DFT results

InAlSe3 (space group R32) by PBE => volume 23.8 Å³ per atom